Simulation summary

Task: estimate the vdW-DF-C09 result for Nb3W5Se8S8 (space group P1, #1) (remark: doubtful: it includes the strain energy of another functional's geometry).
Answer: excess enthalpy over a mechanical mixture of C2/m WSeS and C2/m NbSeS 6.031 meV per atom